Computed values

compound, space group, case, functional, remark, net magnetic moment μ [μB/atom], measured
MnAg2Sn, Fm-3m, -, optB86b-vdW+SOC, -, 1.04, -
CoPd2, Cmcm, up-down-up-down spin configuration, DFT-HSE06, -, 0.01, -
LiLa2FeO6, R-3, -3% biaxial strain in the (11-20) plane, MVS, not the ground state, 0.30, -
InMnGaH6, P312, -, DFT-HSE06, -, 0.11, -
CoPd7, I4/mmm, -, vdW-DF2, -, 0.51, -
Cr2RhCu, P4/mmm, -, DFT-r2SCAN, -, 0.00, -
TaTiCo2, Pmmm, Pmmm ordering, DFT-r2SCAN, -, 0.69, -
Ba2Mg4CoPt, Pm, -, DFT-r2SCAN, -, 0.18, -
ordered FeMn2In0.75Ga0.25, Pm-3m, -, DFT-r2SCAN, -, 2.35, -
TiRuO3, R-3m, -, DFT-PBEsol, -, 0.04, -
Ti2FePd9, P4/mmm, "+1.5% shear, axes [001] and [100]", DFT-PBEsol, -, 0.37, -
UGa2, P6/mmm, -, DFT-PBEsol, doubtful: the cell's symmetry or starting geometry may have kept it from a lower structure, 0.68, "saturation moment per atom = 0.903 μB (AlB2 type, single crystal, 4.2 K)"
Mn2RuZnC, P4/mmm, -, DFT-PBEsol, not the ground state, 0.79, -
CoNiFe6, Cmmm, "+2.25% shear, axes [010] and [100]", DFT-HSE06, -, 2.51, -
CoCuAs, P4/nmm, -, DFT-r2SCAN, -, 0.21, -
RuGaF6, R-3, -, PBEsol+SOC, -, 0.08, -